Calculations on Ba3MnO9Ti2 (space group #164) with DFT-r2SCAN yield a magnetic moment of 0.20 Bohr magnetons per atom. Calculations on Fe-site Be (Be_Fe) (site 1 of 2) in Fe3O4 (space group #38) (1 in 18) with vdW-DF2 (remark: doubtful: it includes the strain energy of another functional's geometry) yield an energy of substitution of -2.57 eV. Calculations on CsKNa10As4 (space group C2/m) with DFT-HSE06 (remark: doubtful: it includes the strain energy of another functional's geometry) yield a ΔH_mix relative to CsNa5As2 (Immm) and KNa5As2 (Immm) of 2.536 meV/atom. Calculations on BaLaCuO4 (space group Fmm2) with SevenNet-l3i5 (machine-learned potential) yield an average volume per atom of 14.5 Å^3/atom. Calculations on a (110)-oriented Mo3NbTa2 surface (space group #123) (9.0 Å film) with DFT-r2SCAN yield a work function of 4.58 eV. With PET-OMAD-S (machine-learned potential), we obtain for BaBiLi (space group #129) a bulk elastic modulus of 24 GPa. With DFT (LDA), we obtain for a (101)-oriented AuRu2Sc3 surface (space group #123) (12.3 Å film) (remark: doubtful: it includes the strain energy of another functional's geometry) a γ_surf of 2.24 J m⁻². Calculations on Nb substituting for Sc (11-fold site) in Sc5Ga2Si (space group Fmmm) (1 in 20) with DFT-HSE06 yield an energy of substitution of 0.80 eV. With optB88-vdW, we obtain for a neutral interstitial B atom (B_i) in HfMo2N2Ti (space group #6) (24-atom cell, from the pure elements) (remark: doubtful: it includes the strain energy of another functional's geometry) a defect formation enthalpy ΔH_f of 0.64 eV. Calculations on La-site Y (Y_La) in AlLa3MnS7 (space group #173) (1 in 6) with DFT-PBEsol (remark: not the ground state) yield a total spin magnetic moment of the cell of 10 Bohr magnetons and a largest local spin magnetic moment μ_spin of 4.160 Bohr magnetons. With r²SCAN+SOC, we obtain for In-site Sn (Sn_In) in BaCu2In (space group #166) (1 in 8) a DOS within ~0.4 eV of E_F of 0.481 states/eV per atom. With HISS, we obtain for neutral Al on the C site (Al_C) in Al2C (space group #194) (54-atom cell) a DOS within ~0.4 eV of E_F of 0.113 states/eV per atom. With DFT-PBEsol, we obtain for a Pt substitutional (Pt_Ag) in 3C-Ag (12.5% Pt) a DOS within ~0.4 eV of E_F of 0.260 states/eV per atom. Calculations on a neutral vacancy on the Nb sublattice (V_Nb) in C4Hf2NbTa (space group #166) (32-atom cell) with DFT-HSE06 yield a DOS within ~0.4 eV of E_F of 0.178 states/eV per atom. Calculations on neutral Ni on the Cu site (Ni_Cu) (site 2 of 3) in AlCu3Ni4 (space group #25) (32-atom cell) with DFT-r2SCAN yield a mean radial displacement of the defect's first coordination shell (positive outward) of -0.011 angstrom and a max. displacement of host atoms of 0.044 angstrom. Calculations on the (10-10) surface of Mg3RhAl3Si2 (space group P-62m) (5.8 Å film) with optB88-vdW yield a work function of 4.47 eV. Calculations on a (010)-oriented CCoFeGe2La2 surface (space group #8) (10.1 Å film) with DFT-PBEsol yield an avg. NN distance r_NN of 2.165 angstrom, a film thickness (nucleus to nucleus) of 8.209 angstrom and a smallest interatomic separation of 1.715 angstrom. With DFT-PBEsol, we obtain for Br3KTl2 (space group #71) a minimum optical phonon frequency ω_min at the Γ point (imaginary modes negative) of 26.77 1/cm. With PET-OMat-S (machine-learned potential), we obtain for As6Ba3Ir3NiRu2 (space group #22) a transverse wave speed c_T in a polycrystalline solid of 2.054 km s⁻¹ and an elastic Debye temperature θ_D of 244.6 K. Calculations on N-site O (O_N) (next to 2 Al and 2 Ga) in Al2Ga3N2P3 (space group #8) (1 in 6) with WC yield a calculated energy of the lowest unoccupied state relative to the highest occupied state of 0.000 eV. Calculations on a (010)-oriented BaCuScSe3 surface (space group #11) (8.0 Å film) with TM yield a conduction band minimum below the vacuum level of 3.03 eV. With DFT-PBEsol, we obtain for Ta substituting for Cu in CaCuO2 (space group P4/mmm) (1 in 8) a DOS within ~0.4 eV of E_F of 0.197 states/eV per atom. Calculations on F3LiMoNa2O3 (space group #146) with DFT-r2SCAN yield an average volume per atom of 12.1 Å^3/atom. Calculations on B-site Br (Br_B) (site 2 of 3) in B4Y (space group #127) (6.25% Br) with DFT (LDA) yield a DOS within ~0.4 eV of E_F of 0.222 states/eV per atom.